MoO₁₃V₄ (#1) / r2SCAN / calculated band gap: 1.76 eV
AgAuBr₂ (#49) / a calculation of effective masses (r2SCAN on HSE06+D3's structure, without spin-orbit coupling) / hole mass in the lightest direction: 0.24 mₑ / hole mass in the heaviest direction: 1.04 mₑ / density-of-states mass of the holes: 0.61 mₑ / holes' distance to the next band at their edge: 0.80 eV / holes' least distance to the next band, among the states near their edge: 0.72 eV
AcGa₂LaO₆ (#155) / HSE06 / calculated band gap: 5.13 eV
Ca₂O₁₂Rb₂W₃ (#19) / r2SCAN / formation energy: -2.66 eV per atom